DFT results

At the DFT-PBEsol level, Mo substituting for Nb in a sheet of NbAsSe5 (1 in 4) shows a work function of 4.66 eV.
According to DFT-PBEsol, Ni₁₃V₂ (P1̄) has a density of states within about 0.4 eV of the Fermi level of 1.316 states/eV per atom.